Calculated properties

H interstitial in amorphous Sn-Zn-O (Sn:Zn = 1:1), sample #3, 155 atoms by HSE06 + transition-state theory with r2SCAN prefactors (remark: a learned potential made the glass; the activation energy is too high, to judge by measurements on In-Ga-Zn oxides) -> log10 D (cm²/s) at 100 °C, EF at the CBM, with trapping in charge state -1 -16.0, log10 D (cm²/s) at 200 °C, EF at the CBM, with trapping in charge state -1 -13.0, log10 D (cm²/s) at 300 °C, EF at the CBM, with trapping in charge state -1 -11.2, log10 D (cm²/s) at 400 °C, EF at the CBM, with trapping in charge state -1 -9.9
magnesium-doped Hf0.75Zr0.25O2 in the polar Pca2_1 phase, Mg on 3.12% of cation sites with compensating V_O on 1.56% of O sites, zero external stress, one special quasi-random Hf23Zr8MgO63 cell, domain-wall-free switching with interchange of the spacer and polar layers by DFT-PBEsol (remark: not checked against measurements) -> ΔE between final and initial polarization states, E_final − E_initial, with dopants kept on their original sites 19.5 meV per formula unit, spontaneous polarisation along c, taken as half the switched charge 50.8 μC/cm²
the reaction SiH4* → SiH3* + H* on Si-terminated NbSi2(10-12) precovered with 5.2 I per nm², 1.53 nm² cell by r2SCAN+rVV10//rev-vdW-DF2 (remark: the same calculation in rev-vdW-DF2 missed its lab check on clean surfaces' barriers; the layer rearranges into a higher form than its reference, and a lower one may exist; an adsorbed state may be short-lived; the surface itself rearranges) -> reverse activation barrier from the separately adsorbed products 0.81 eV
aqueous-phase reaction of F⁻ with SiH(SiH3)2-SiH3 (Si cluster model) that breaks the Si-Si bond, 1 additional explicit water molecule(s), etchant 1 mol/L, associative pathway by ωB97M-V/SMD//B3LYP-D4 (remark: this method missed its lab check; the change with temperature is unreliable; with so few waters the barrier may be far off) -> effective activation Gibbs energy at 80 °C (maximum rise above the lowest preceding minimum, reactants included) 78.6 kJ/mol, common logarithm of the transition-state theory (TST) rate per bond per second in 1 molar etchant at 80 °C 1.2
rutile tin dioxide, nitrogen on the oxygen site, charge -1, C2v symmetry, local vibrational mode: the only one, mainly a stretch of Sn-N by PBEsol at r2SCAN's lattice (remark: its lab check passed, but had no case like this) -> harm. freq. 856 cm-1
antipolar Pbca phase of ZrO2 with Al substituted on 12.5% of the cation sites and 3.12% of the O sites vacant for charge compensation, epitaxially strained to the (111) plane of the polar phase at +2% biaxial strain, in its own lowest-energy orientation, single Zr28Al4O62 SQS by r2SCAN+rVV10 (remark: not checked against measurements; the antipolar phase is strongly distorted) -> shortest pseudocubic lattice parameter 5.084 Å, second-longest pseudocubic lattice parameter 5.117 Å, longest pseudocubic axis 5.164 Å
V/N co-substituted tetragonal ZrO2 of space group P42/nmc, with V on 3.12% of cation sites and N on 1.56% of anion sites, zero stress, one Zr31VO63N special quasirandom structure (SQS) by r2SCAN+rVV10 -> mean Z* of V 4.75 e, mean Z* of Zr 5.48 e, mean Z* of O -2.73 e, mean Z* of N -2.72 e
amorphous indium-zinc oxide (1:2 In:Zn), O atom (bonded to 2 In and 2 Zn; 3.11 Å from the defect) at an O vacancy holding one H (charge -1; as H on metal; the missing O was bonded to 4 Zn; nearest metals Zn at 1.6 Å, Zn at 1.6 Å, Zn at 1.8 Å, Zn at 2.1 Å and Zn at 3.3 Å) by HSE06 on r2SCAN geometries (remark: such values missed their lab check; a learned potential made the glass; it may ionize in a larger cell; metals trap two of the electrons, and in HSE06 such forms are almost never as stable as charge +1) -> ¹⁷O C_Q -2.20 MHz
Br-covered Ge(111) with one adatom bound to each topmost Ge, etch step (*Ge)3GeBr + HF(g) → (*Ge)2GeBrF + *GeH (HF breaking the Ge-Ge back bond), lateral cell size: 1.25 nm² by HSE06-D3(BJ)//r2SCAN+rVV10 (remark: not checked against measurements) -> energy change on adsorption of the intact reactant (negative if bound) -0.17 eV, net energy change from non-interacting reactants to product at the preferred site among those tested 1.41 eV
bare GeO2(110) in the rutile structure, ordered monolayer of the phosphonic acid C4H11O3P (R-PO(OH)2 → RPO3H* + H*, R = butyl, H* on a surface anion), Γ = 3.74 molecules nm⁻², 2/cell by rev-vdW-DF2 (remark: this kind of calculation missed its lab check; sensitive to the slab's thickness; such changes were mostly too negative; a proton has passed between the heads, so the equation gives their average form) -> WF shift vs. uncoated substrate (flat-band vacuum-level step) -2.22 eV
C (Fd-3m), interstitial Cu, charge -2, 1 unpaired electron, no free-carrier scattering by PBEsol (partly with r2SCAN force constants) + T-matrix and Boltzmann transport (remark: the same calculation in r2SCAN missed its lab check on dopants that give free carriers; leaves out scattering by the defect's spin or reorientation; from a small supercell, whose images affect the defect strongly) -> lattice heat conductivity for 1 × 10¹⁷ defects per cubic centimetre at 300 K 2250 W/(m·K), 300 K lattice thermal conductivity at a defect density of 1E18 cm-3 1990 W/(m·K), κph (T = 300 K, n_def = 1 × 10¹⁹ cm⁻³) 1150 W/(m·K), lattice contribution to the thermal conductivity at 300 K with 1 × 10²⁰ defects per cm³ 316 W/(m·K)
Rh at the bcc Mo Σ9 (114)[1-10] symmetric tilt GB, replacing Mo at the most compressed boundary site, coverage of one solute atom per 0.84 nm² by DFT-r2SCAN (remark: this method missed its lab check) -> E_seg vs. substitutional solute in bulk Mo (E_seg < 0: segregation favored) -1.34 eV
diffusion of the pair of substitutional S and a vacancy on Si sites along the (113) twin boundary in C54 TiSi2, lattice parameters labelled so that a < b < c by RPBE (remark: not checked against measurements) -> defect segregation energy, E_seg, from the TiSi2 bulk to the boundary (negative for attraction) -1.67 eV
amorphous gallium-zinc oxide (2:1 Ga:Zn), O atom (neighbours Ga at 1.86 Å (which has 4 O), Zn at 2.01 Å (4 O), Zn at 2.06 Å (4 O), Zn at 2.15 Å (4 O); 2.42 Å from the defect) at an O vacancy (charge +2; the missing O was bonded to 2 Ga and 1 Zn; nearest metals Zn at 1.9 Å, Ga at 2.5 Å, Ga at 2.8 Å, Ga at 2.8 Å and Ga at 3.2 Å) by r2SCAN ΔSCF (remark: not checked against measurements; a learned potential made the glass; without the cell's charged background, about 0.2 eV higher per unit of positive charge) -> core-electron binding energy shift ΔCEBE of O 1s from the O mean in the defect-free film 0.48 eV
monoclinic gallium oxide, carbon on the oxygen site next to iron on the gallium site, minimum-energy configuration at every charge state by DFT-HSE06 (remark: the supercell may bias an open shell's anisotropy; not checked against measurements) -> lowest principal elastic dipole moment at charge -1 and EF = Ev (positive sign: defect expands the lattice) 4.1 eV, median eigenvalue of Pij for q = -1 and EF = Ev (positive = lattice expansion) 8.7 eV, highest principal component of the elastic dipole tensor, P_max (charge state -1, Fermi level at the valence band maximum, positive for expansion of the host) 10.8 eV
TaN(100) (cubic, clean, distorted), N atom (bonded to N, and to 2 Ta of the surface) of intact adsorbed N2, surface coverage 0.65 nm⁻² by PBEsol ΔSCF on r2SCAN+rVV10 geometries (remark: its lab check passed, but had no case like this; the thin slab distorts; the surface is metastable, as it has a lower form; the slab is probably too thin, so it may be 0.4 eV off) -> binding energy of the N 1s photoemission line (zero at the Fermi level, calibrated using one measured line) 398.94 eV, N 1s BE shift from the substrate signal 0.30 eV
Al-doped wurtzite Zn0.67Mg0.33O with Al on 8.33% of cation sites and charge-compensating vacancies on 4.17% of cation sites, 0 GPa, one Zn26Mg16Al4O48 quasirandom supercell, spatially uniform +P to −P switching through P6_3/mmc by DFT (LDA) (remark: not checked against measurements) -> ferroelectric switching barrier 30.1 meV per formula unit, ΔE between final and initial polarization states, E_final − E_initial, with dopants kept on their original sites 16.1 meV per formula unit
GaF3(01-12) with a single GaF3 unit added, reaction GaI2* + F* + HI(g) → GaI3* + HF(g) at the added Ga atom (originally bonded to 6 F), in-plane supercell area: 2.01 nm2 by RPBE//r2SCAN+rVV10 (remark: not checked against measurements; a state may be metastable) -> reaction energy for uptake of the ligand -0.14 eV
Nb4N3 (I4/mmm, tetragonal), vacancy-mediated migration of zirconium, Nb-substitutional, in a pair with V_Nb, rich limits at Δμi = 0 or zero vacancy formation energy, whichever is reached first, without other compounds by RPBE on r2SCAN geometries (remark: the same calculation in r2SCAN missed its lab check; diffusion in real samples may be far faster) -> activation energy of diffusion with equilibrium vacancies, Nb-rich 5.08 eV, activation energy of diffusion with equilibrium vacancies, N-rich 3.71 eV
monoclinic HfO2 (P21/c), interstitial Ir, charge +2, spin 1/2, about Ci symmetry, nucleus: Hf with 7 O at 2.04 to 2.23 Å, 7.03 Å from the atom with the most spin, mean of 2 alike by r2SCAN on HSE06 geometries (remark: hardly checked against measurements for such a metal; the isotropic part lacks core polarization) -> Hf-177 isotropic HFCC 2.78 MHz, dipolar ¹⁷⁷Hf hyperfine coupling constant T (A∥ = a_iso + 2T) 0.16 MHz
baddeleyite (zirconia), germanium on the zirconium site next to magnesium on the zirconium site, minimum-energy configuration at every charge state by DD-r2SCAN (remark: the pair may not be bound; not checked against measurements) -> lowest principal elastic dipole moment at charge -4 and EF = Ev (positive sign: defect expands the lattice) 6.7 eV, median eigenvalue of Pij for q = -4 and EF = Ev (positive = lattice expansion) 11.5 eV, highest principal component of the elastic dipole tensor, P_max (charge state -4, Fermi level at the valence band maximum, positive for expansion of the host) 30.6 eV
MgO (Fm-3m), Ag on Mg's site, charge 0, spin 1/2, about D4h symmetry, nucleus: Mg with 6 O at 2.08 to 2.10 Å, 4.22 Å from the atom with the most spin, mean of 2 alike by r2SCAN on HSE06 geometries -> CQ(²⁵Mg) 0.70 MHz, spin density integrated over the atom's Voronoi cell 0.009 electrons
MFM capacitor at 0 V (ferroelectric: Pca21 HfO2 (001), both electrodes: Si-terminated NiSi2 (001)), 8 cation layers, fluorite (C1) NiSi2 pseudomorphic to the film, single ferroelectric domain, abrupt junctions, P relative to centrosymmetric cubic fluorite by self-consistent HSE06 on r2SCAN+rVV10 geometries (remark: not checked against measurements; the electrode is strained by up to 6.7%; an electrode reconstructed; a hybrid is unreliable in the metal) -> E⊥ in the film (normal to the film plane, negative if opposing P) -1.8 MV/cm
α-cristobalite SiO2(101) with 4.9 single silanols per nm², gain peak (mostly the O-H stretch of weakly hydrogen-bonded OH bonded to Si; the higher in wavenumber of 2 such) in the infrared difference spectrum (after less before, reacting groups only, field normal to the surface, 20 cm-1 line width) of the step O-SiMe3* + BCl3 → O-BCl2* + SiMe3Cl (earlier: SiMe3(NMe2) binds at O-H and loses NMe2 as HNMe2), 1.6 nm² cell by r2SCAN+rVV10 (remark: not checked against measurements; the product may have lower forms) -> increase in infrared intensity per cell (equivalent single line of the same height) 50 km/mol
α-TeO2 (P41212), Ca on Te's site by DFT-HSE06 -> nearest-neighbour Ca–O distance, charge state 0 2.26 Å, Ca displacement from the ideal lattice site, charge state 0 0.46 Å, nearest-neighbour Ca–O distance, charge state -2 2.25 Å, Ca displacement from the ideal lattice site, charge state -2 0.38 Å
Al(CH3CH(CH2)CH3)Cl2 on an Al-terminated D0₂₃-ZrAl3(110) slab by detailed balance with unit sticking on r2SCAN+rVV10//rev-vdW-DF2 (remark: the same calculation in rev-vdW-DF2 missed its lab check on binding energies) -> desorption rate constant at 200 °C, log10(k/s⁻¹) -4.6, desorption rate constant at 300 °C, log10(k/s⁻¹) -0.7, desorption rate constant at 400 °C, log10(k/s⁻¹) 2.0
gaseous GaF, name: gallium monofluoride by G0W0@ωB97X-D3(BJ)//ωB97X-D3(BJ) (remark: not checked against measurements) -> binding energy of occupied level 2 counted down from the HOMO, degenerate levels counted once 13.6 eV, binding energy of occupied level 3 counted down from the HOMO, degenerate levels counted once 15.4 eV, binding energy of occupied level 4 counted down from the HOMO, degenerate levels counted once 26.9 eV, binding energy of occupied level 5 counted down from the HOMO, degenerate levels counted once 34.7 eV
amorphous SiOₓ with x = 1.75 (modelled as Si40O70), reaction Si-O + HCl → Si-Cl + H-O of one molecule with one Si-O bond, at one 1.65 Å bond picked for a low transition state, with the attacked Si bonded to 3 O and 1 Si, and the leaving O to 2 Si at an angle of 146° to the bond by PBE0-D3(BJ) on r2SCAN+rVV10 geometries (remark: the glass is a bond-switching model) -> theoretical E_LUMO − E_HOMO at Γ for the starting cell without the molecule 6.75 eV, theoretical Γ-point band gap of the supercell in the pre-reaction complex 6.75 eV, theoretical HOMO–LUMO gap of the transition-state cell at Γ 6.63 eV, theoretical Γ-point band gap of the product supercell 7.11 eV
4H-silicon carbide (P63mc, hexagonal), germanium on the silicon site next to a carbon vacancy, hk configuration, Si(h) and C(k) sites, total magnetic moment 0 μ_B for q = +2 and 1 μ_B for q = +1 by DD-r2SCAN -> ΔQ (+2/+1) 1.82 amu^½ Å, maximum displacement of any atom between the q = +2 and q = +1 geometries 0.17 Å
nickel monosilicide (Pnma, orthorhombic), interstitial bromine, Br replaces Si, displaced Si sits on a Ni site, displaced Ni goes off-lattice (lowest-energy site), 6 Ni/3 Si neighbours, Br delivered from HBr with H2 evolved by r2SCAN+rVV10 on rescaled r2SCAN geometries (remark: not checked against measurements; the small cell strains the interstitial, raising its energy) -> E_sol (no ZPE) 5.90 eV, energy of solution corrected for zero-point vibrations using r2SCAN frequencies 5.90 eV
individual Zr atom on the (100) surface of Ir by transition-state theory on RPBE with r2SCAN+rVV10's prefactor (remark: the same calculation in r2SCAN+rVV10 missed its lab check on barriers; the prefactor is assumed, and may be tenfold off) -> single-path rate of place exchange between adatom and surface atom at 25 °C 3.1e-13 s⁻¹, single-path rate of place exchange between adatom and surface atom at 100 °C 3.2e-08 s⁻¹, single-path rate of place exchange between adatom and surface atom at 250 °C 0.016 s⁻¹, single-path rate of place exchange between adatom and surface atom at 400 °C 24 s⁻¹
amorphous Ga-Zn oxide (Ga:Zn = 1:1), O atom (bonded to 2 Ga and 1 Zn; 2.81 Å from the defect) at an O vacancy holding one H (charge -1; as H on metal; the missing O was bonded to 2 Ga and 1 Zn; nearest metals Ga at 1.7 Å, Ga at 2.0 Å, Zn at 2.2 Å, Ga at 3.6 Å and Ga at 3.6 Å) by DFT-r2SCAN (remark: such values missed their lab check; a learned potential made the glass; metals trap two of the electrons) -> ¹⁷O C_Q 4.75 MHz, electric-field-gradient (EFG) asymmetry η 0.45